Calculated properties

MgZn2-type KAg2, La_K, 1 in 12 by r²SCAN -> density of states within about 0.4 eV of the Fermi level 0.328 states/eV per atom